Calculated properties

gaseous AlF3(NCMe), name: (acetonitrile)trifluoroaluminium / ωB97M-V//ωB97X-D3(BJ) / F 2p share of the orbital emptied by vertical ionization: 100 % / root-mean-square radius of the orbital emptied by vertical ionization: 1.8 Å
α-cristobalite SiO₂(101) with a single-silanol density of 4.9 nm⁻², band of the bend of OH bonded to Si (the 2nd highest in wavenumber of 3 such; one mode per cell) at the reacting site after the step O-SiH2I* + H2O → O-SiH2(OH)* + HI (earlier: SiH2I2 binds at O-H and loses I as HI), in-plane cell area of 1.6 nm² / rev-vdW-DF2 (remark: not checked against measurements; the product may have lower forms) / infrared intensity (per cell, field normal to the surface): 18 km/mol
solid HfF₄ in C2/c, etch reaction HfF4(s) + 2 HBr(g) → HfF2Br2(g) + 2 HF(g) / HSE06-D3(BJ)//r²SCAN+rVV10 (remark: only r2SCAN+rVV10 has a lab check's verdict) / overall reaction energy per atom removed: 2.60 eV
glassy InGaZnO₄, In atom (bonded to 6 O; 3.15 Å from the defect) at interstitial H (charge +1; as a hydroxyl; nearest metals Ga at 2.5 Å, In at 2.7 Å, In at 2.8 Å, Ga at 3.1 Å and In at 3.1 Å) / r²SCAN (remark: such values missed their lab check, which had only other elements; a learned potential made the glass) / quadrupole coupling C_Q of ¹¹⁵In: 143 MHz / field-gradient asymmetry η: 0.28
homolytic cleavage of the Si–O bond in gaseous SiO / ωB97M-V//ωB97X-D3(BJ) (remark: not checked against measurements) / bond dissociation energy at 0 K: 8.25 eV
interstitial O in a stack of amorphous Al2O3 between Ru(0001) electrodes, 3.5 Å inside the electrode from interface 1, 10.5×10¹³ per cm² / LAK (remark: one site in one model; not checked against measurements) / formation energy at the electrode's Fermi level (against O2 molecules): 1.02 eV
Sr adatom on free-standing 1H-TaS₂ monolayer with a Ta monovacancy / RPBE on rev-vdW-DF2 geometries (remark: the same calculation in r2SCAN+rVV10 missed its lab check) / binding energy (at its deepest site, against the free atom, positive if bound): 4.91 eV / energy relative to an adatom on the pristine sheet (at its deepest site): -0.80 eV
Cu2O(100) with 5.6 bridging OH per nm² (a model of copper's native oxide), reaction Zr(NMe2)4 → Zr(NMe2)3* + NMe2* (with further changes of bonds; Zr(NMe2)4 = tetrakis(dimethylamido)zirconium), 1.43 nm² cell / HSE06-D3(BJ)//r²SCAN+rVV10 (remark: r2SCAN+rVV10 missed its lab check on barriers; crowded by its periodic images; includes a rearrangement of the surface; the saddle may be that of another motion) / activation barrier (from the adsorbed state): 0.62 eV
polar orthorhombic (Pca21) HfO₂ with C on 6.25% of the cation sites, fully relaxed, single Hf₃₀C₂O₆₄ SQS / PBEsol / mean static permittivity (at fixed strain): 21.0 / static permittivity along the long axis a (at fixed strain): 19.1 / static permittivity along b (at fixed strain): 21.6 / static permittivity along the polar axis c (at fixed strain): 22.3
Al2O3 on Ga-terminated GaSb(001), Al atom (bonded to 5 O at 1.78 to 1.98 Å; 5.5 Å into the amorphous Al2O3 from the interface) in a stack / HSE06 ΔSCF (remark: atoms' shifts narrowly missed their lab check; one small model of the interface; the frozen core made Al's shifts 12% off in test molecules) / core-level Al 2p binding-energy shift (relative to the mean line inside the amorphous Al2O3): 0.63 eV
alpha-alumina in R3̄c, rhombohedral, vacant Al site, charge -1, spin 1, about C1 symmetry, nucleus: Al with 6 O at 1.84 to 1.99 Å, 1.87 Å from the atom with the most spin, mean of 2 alike / r²SCAN on HSE06 geometries / quadrupole coupling eQVzz/h of ²⁷Al: -1.90 MHz / net spin on the atom (in its Voronoi cell): -0.005 electrons
amorphous In-Ga mixed oxide with a molar In-to-Ga ratio of 1:2, Ga atom (bonded to 4 O at 1.81 to 1.89 Å) (the 2nd highest in coupling of 3 such), quenched, defect-free, sample ID 2 / r²SCAN (remark: such values missed their lab check; a learned potential made the glass) / quadrupole coupling C_Q of ⁷¹Ga: -15.3 MHz / field-gradient asymmetry η: 0.53
MoO adsorbed on Si-terminated tetragonal MoSi2(112) precovered with 12.1 O per nm², 1.24 nm² cell / rev-vdW-DF2 (remark: the surface itself rearranges; the layer rearranges into a higher form than its reference, and a lower one may exist; an adsorbed atom has sunk below the surface; the layer has a lower arrangement that the search missed; may include a further rebuilding of the surface) / shortest bond from adsorbate Mo to surface Si: 2.36 Å / shortest bond from adsorbate Mo to surface Mo: 3.15 Å / shortest bond from adsorbate O to surface Si: 1.67 Å / Mo-O bond length within the adsorbate: 1.89 Å
two-dimensional GeSe monolayer with the SnS-type lattice, at +4% biaxial strain, in a form with the cell's two metals shifted opposite ways, on the polar form's lattice / PBEsol (remark: not checked against measurements) / energy relative to the polar form: 88.20 meV per 4-atom cell
gas-phase reaction SO₂Cl⁻ → SOCl + O⁻ / ωB97M-V//ωB97X-D3(BJ) (remark: not checked against measurements) / dissociation energy at 0 K: 6.28 eV
SiH₂I₂ on O-precovered W(110) (half monolayer, threefold hollows, 2×1 periodicity), coverage 0.88 per nm², reacted: split into SiH2I (on W) and I (on W), 1 I-Si bond opened / r²SCAN+rVV10 (remark: not checked against measurements; other products may be lower) / reactive adsorption energy from the gas (negative if exothermic): -2.50 eV
the gas-phase ion-pair formation e⁻ + AlCl3(SMe2) → AlCl2(SMe2)⁺ + Cl⁻ + e⁻ / B2GP-PLYP-D3(BJ)//ωB97X-D3(BJ) (remark: not checked against measurements) / thermochemical threshold energy at 0 K: 7.67 eV
the reaction CH3CHC(O)CHCHCHCH* + O* → CH3CHC(O)CHCHCHC* + OH* on Ir(111) / RPBE//rev-vdW-DF2 / activation barrier from the separately adsorbed reactants: 1.45 eV
amorphous Ga-Zn oxide (Ga:Zn = 1:2), H atom (of a hydroxyl; nearest O at 0.979 and 2.01 Å; its O has Ga at 1.97 Å (which has 4 O), Zn at 1.98 Å (4 O)) at interstitial H (charge +1; as a hydroxyl; nearest metals Zn at 2.3 Å, Ga at 2.4 Å, Ga at 2.8 Å, Zn at 3.0 Å and Zn at 3.1 Å) / HSE06 on r²SCAN geometries (remark: such values missed their lab check, which had only other elements; a learned potential made the glass; includes a lasting rearrangement of the glass) / quadrupole coupling C_Q of ²H: 0.258 MHz / field-gradient asymmetry η: 0.10
Ho-doped monoclinic Hf₀.₅Zr₀.₅O₂ (P21/c) with Ho on 6.25% of cation sites and charge-compensating vacancies on 1.56% of O sites, fully relaxed, single Hf₁₅Zr₁₅Ho₂O₆₃ SQS / PBEsol (remark: not checked against measurements) / shortest edge of the pseudocubic cell: 5.146 Å / middle edge of the pseudocubic cell: 5.199 Å / longest edge of the pseudocubic cell: 5.308 Å
proton bonded to O at the 180° domain wall on (010) in polar orthorhombic (Pca2₁) Hf₀.₅Zr₀.₅O₂, Pbca-type DW (tetragonal-mode reversal, no polar-layer shift), alternating (001) cation planes, charge state +1, 4-coordinate O site at (0.25, 0.25, 0.25) of the nonpolar parent, 53 Å² of DW per defect, DW migration with O crossing the cation plane / LDA on r²SCAN+rVV10 geometries (remark: not checked against measurements) / barrier for the same area of wall without the defect: 0.766 eV
amorphous In-Ga oxide (In:Ga = 1:1), O atom (of a hydroxyl; neighbours In at 2.13 Å (which has 6 O), In at 2.16 Å (5 O), Ga at 2.28 Å (6 O); H at 0.985 Å; 0.99 Å from the defect) at interstitial H (charge +1; as a hydroxyl; nearest metals In at 2.6 Å, Ga at 2.8 Å, In at 2.8 Å, Ga at 3.0 Å and Ga at 3.0 Å), 1 eV broadening, energy scale calibrated to ZnO's measured peak / r²SCAN with a full core hole (remark: not checked against measurements; a learned potential made the glass) / peak cross-section of the O K-edge absorption (1st of 4 peaks): 0.76 Mb / peak cross-section of the O K-edge absorption (2nd of 4 peaks): 1.09 Mb / peak cross-section of the O K-edge absorption (3rd of 4 peaks): 1.20 Mb / peak cross-section of the O K-edge absorption (4th of 4 peaks): 0.42 Mb
CsCl-type MgAu / HSE06 (remark: not checked against measurements) / ballistic conductance per area (across the (001) plane): 0.817 ×10¹⁵ S/m² / ballistic conductance per area (across the (110) plane): 0.846 ×10¹⁵ S/m² / ballistic conductance per area (across the (111) plane): 0.891 ×10¹⁵ S/m² / ballistic conductance per area (mean over all planes): 0.849 ×10¹⁵ S/m²
indium phosphide (InP), substitutional As on the In site, defect charge +2, concentration 1e20 cm⁻³, carrier-phonon scattering not included / HSE06 (partly with r²SCAN force constants) + T-matrix and Boltzmann transport (remark: the same calculation in r2SCAN missed its lab check on dopants that give free carriers) / lattice thermal conductivity at 300 K (with only the defect's mass change): 53.8 W/(m K)
the gas-phase reaction InCl2(OMe) → InCl2 + OMe / a collision-limit estimate on ωB97M-V//PBE0-D3(BJ) (remark: not checked against measurements) / log10 of an upper bound on the high-pressure rate constant in s⁻¹ (200 °C): -12.3 / log10 of an upper bound on the high-pressure rate constant in s⁻¹ (300 °C): -6.9 / log10 of an upper bound on the high-pressure rate constant in s⁻¹ (400 °C): -3.2
C at the coincidence interface of Ru(0001) with bcc Ta(110), one solute atom per 0.76 nm², matched at 6:5 surface cells, rotated by 19.5°, Ta strained by 0.2% and -1.8% / r²SCAN (remark: not checked against measurements; an idealized interface, with no sites tried inside the Ta) / segregation energy from an interstitial site in bulk Ru (negative if bound) (most stable site): -1.82 eV
cubic zirconium nitride (ZrN) in Fm3̄m, cubic, Ru diffusing by the vacancy mechanism, replacing nitrogen, with a nitrogen-site vacancy as its partner / HSE06 on r²SCAN geometries (remark: not checked against measurements; a hybrid on so coarse a k-mesh is unreliable in a metal; activation energies built on it missed their lab check) / migration barrier (in all three dimensions): 2.99 eV
N-doped amorphous In-Ga-O (one N_O, In:Ga = 2:1), where the removed O had bonds to Ga (1.85 and 2.23 Å) and In (2.17 and 2.18 Å) / HSE06 (relaxed in HSE06) (remark: a learned potential made the glass; not checked against measurements, and a related check on crystals missed; one site in one model) / transition level below conduction band (+1/0): 0.50 eV / transition level below conduction band (0/-1): 0.81 eV / transition level above valence band (+1/-1): 1.71 eV / transition level above valence band (+1/0): 1.87 eV / transition level above valence band (0/-1): 1.56 eV
gaseous CoMe⁺, quartet, cation of: methylcobalt / ωB97X-D3(BJ) / Hirshfeld charge on the Co atom: 0.89 e / Hirshfeld charge on the methyl ligand: 0.11 e / Hirshfeld spin population on the Co atom: 2.78 / Hirshfeld spin population on the methyl ligand: 0.22
β-silicon nitride, substitutional Ge on the Si site, spin magnetic moments of 1 and 0 μB in charge states -1 and -2, respectively / r²SCAN (remark: one charge is never the lowest (negative U); it has rearranged away from the named sites; such energies were too low in their lab check) / vertical photoionization energy (electron release from charge -2): 3.51 eV / vertical emission energy if radiative (hole capture at charge -2): 1.47 eV
cubic cobalt monosilicide (CoSi) in P2₁3, cubic, freestanding 1.1 nm (100) film, thickness: 20 atomic layers, both terminations: Co/Si, cut 0.87 Å above the next Co/Si layer, top-face adsorbate: O (ordered, 5.2 atoms/nm²), T: 300 K, current: in-plane <100> axis of lower conductance / r²SCAN (remark: not checked against measurements; magnetic here, unlike the bulk, perhaps spuriously) / ballistic conductance per width: 2.08 G₀/nm / ballistic conductance per cross-sectional area: 0.147 ×10¹⁵ S/m² / ratio to the bulk's ballistic conductance per area: 2.23 / ratio to the bulk's conductivity (at the same constant relaxation time): 1.98 / share of the ballistic conductance in the majority spin channel: 57 %
the gas-phase reaction SiHF3 → SiF3 + H / a collision-limit estimate on ωB97M-V//PBE0-D3(BJ) with Lindemann falloff (remark: not checked against measurements) / log10 of an upper bound on the rate constant in s⁻¹ (300 °C, in 100 Pa of N2): -23.0